Simulation summary

[optB86b-vdW] AP-stacked CdI2-type ZnBr2 bilayer in the AbC AcB registry, sites labeled bottom to top, uppercase for anions and lowercase for cations (remark: not checked against measurements): valence band maximum relative to the vacuum above = -7.066 eV, conduction band minimum relative to the vacuum above = -3.774 eV
[r2SCAN] amorphous In-Zn mixed oxide with a molar In-to-Zn ratio of 1:2, O atom (bonded to 1 In and 3 Zn; 2.53 Å from the defect) at interstitial H (charge -1; as H on metal; nearest metals Zn at 1.8 Å, In at 2.0 Å, In at 2.1 Å, Zn at 2.9 Å and Zn at 2.9 Å) (remark: such values missed their lab check; a learned potential made the glass; usually not the lowest form at this charge; includes a lasting rearrangement of the glass): quadrupole coupling C_Q of ¹⁷O = -3.02 MHz, field-gradient asymmetry η = 0.85
[r2SCAN-D4/SMD//B3LYP-D4] Si-N bond breaking by F⁻(aq) in SiCN modeled as a SiF3-N(CH3)2 cluster, 3 additional explicit H₂O, etchant at 1 mol L⁻¹, associative reaction path (remark: this method missed its lab check; rough, as its top isn't a saddle; ωB97M-V's Si-N barriers are far below those from measured etch rates): Gibbs energy barrier at 25 °C (largest rise from the reactants or any minimum reached first) = 36.1 kJ/mol, log10 of the Eyring rate per bond in s⁻¹ (25 °C, 1 mol/L of etchant) = 6.5
[PBEsol ΔSCF on r2SCAN+rVV10 geometries] amorphous HfO2 with 6.7 F per nm², surface Hf atom (bonded to 5 O and F, and to N of the adsorbate; 3.4 Å below the adsorbate-free surface's top heavy atom) beside intact adsorbed trisilylamine, coverage 0.84 per nm² (remark: its lab check passed, but had no case like this; one small patch, and a learned potential made the glass; the surface is metastable, as it has a lower form; less sure for a transition metal in a compound): core-level Hf 4f7/2 binding-energy shift (relative to the substrate's own line) = 0.45 eV
[RPBE//r2SCAN+rVV10] clean Rh(111) surface after uptake of 5.4 F atoms/nm², reaction 1/2 F2(g) → F(surface), 0.75 nm² surface cell (remark: r2SCAN+rVV10 missed its lab check; r2SCAN+rVV10's magnetism here may be an artefact): mean reaction energy (from zero up to this coverage) = -2.17 eV, mean reaction energy (from 4.0 per nm² up to this coverage) = -2.01 eV
[rev-vdW-DF2] alpha-cristobalite SiO2 (101) surface carrying 4.9 × 10¹⁴ single silanols/cm², band of the C-H stretch of CH3 bonded to N (one mode per cell) at the reacting site after the step Hf-O-H* + Hf(NMe2)4 → Hf-O-Hf(NMe2)3* + HNMe2 (earlier: HfCl4 binds at O-H and loses Cl as HCl, then H2O replaces the grafted group's Cl with OH, releasing HCl (three times)), cell area 1.6 nm² (remark: the product may have lower forms): mean length of the stretching bonds = 1.106 Å
[r2SCAN] amorphous indium gallium zinc oxide with an atomic ratio of In:Ga:Zn = 10:1:1, O atom (bonded to 2 In and 1 Zn; 3.39 Å from the defect) at an O vacancy (charge 0; the missing O was bonded to 3 In and 1 Ga; nearest metals Ga at 1.5 Å, In at 2.2 Å, In at 2.2 Å, In at 2.8 Å and In at 3.6 Å) (remark: such values missed their lab check; a learned potential made the glass; the structure isn't a minimum in HSE06; includes a lasting rearrangement of the glass): quadrupole coupling C_Q of ¹⁷O = 3.72 MHz, field-gradient asymmetry η = 0.42
[HSE06 on r2SCAN geometries] Ge in Fd-3m, interstitial Ge at the 90° Shockley partial, Burgers vector 1/6⟨112⟩, line along ⟨110⟩, glide plane (111), core structure: glide set, with the single-period reconstruction, one defect per 16.1 Å of line (remark: the same calculation in r2SCAN missed its lab check in Si; may include the metastable core's own relaxation; an electronic state is unsure): binding energy to the dislocation (positive if they attract, Fermi level 0.04 eV above the valence band) = 1.66 eV, binding energy to the dislocation (positive if they attract, Fermi level 0.61 eV above the valence band) = 2.39 eV